Simulation summary

PBEsol on HSE06 geometries gives interstitial Y in diamond cubic Si in Fd-3m (charge +1, spin 1, about C3v symmetry, nucleus: Si with 4 Si at 2.31 to 2.55 Å and 1 Y at 2.57 Å, 2.57 Å from the atom with the most spin, mean of 3 alike) (remark: the ground state is unsure; the isotropic part lacks core polarization) a ²⁹Si a<sub>iso</sub> of -35.8 MHz and an A<sub>dip</sub>(²⁹Si) (A∥ = A<sub>iso</sub> + 2A_dip) of -0.73 MHz.

HSE06 predicts that Al on the Si site complexed with Al on the Si site (Al<sub>Si</sub>–Al<sub>Si</sub>) in alpha-quartz SiO<sub>2</sub> (charge -1, spin 1/2, about C1 symmetry, nucleus: Si with 4 O at 1.58 to 1.63 Å, 3.59 Å from the atom with the most spin) (remark: the isotropic part lacks core polarization) has a ²⁹Si a<sub>iso</sub> of 2.15 MHz and an A<sub>dip</sub>(²⁹Si) (A∥ = A<sub>iso</sub> + 2A_dip) of -0.39 MHz.

HSE06 predicts that Cr on the Si site (Cr<sub>Si</sub>) in 4H-SiC (4H polytype, charge +1, spin 1/2, on the hexagonal site of Si, about C1 symmetry, nucleus: Si with 4 C at 1.87 to 1.91 Å, 3.11 Å from the atom with the most spin) (remark: the isotropic part lacks core polarization) has a ²⁹Si a<sub>iso</sub> of -25.4 MHz and an A<sub>dip</sub>(²⁹Si) (A∥ = A<sub>iso</sub> + 2A_dip) of -2.22 MHz.

DD-PBE0 on HSE06 geometries predicts that the H interstitial complexed with the H interstitial (H<sub>i</sub>–H<sub>i</sub>) in beta-Si<sub>3</sub>N<sub>4</sub> (charge -1, spin 1/2, about Cs symmetry, nucleus: Si with 4 N at 1.74 to 1.85 Å, with the most spin, mean of 2 alike) (remark: this charge is never the stable one; the isotropic part lacks core polarization) has a ²⁹Si a<sub>iso</sub> of -79.5 MHz and an A<sub>dip</sub>(²⁹Si) (A∥ = A<sub>iso</sub> + 2A_dip) of -24.1 MHz.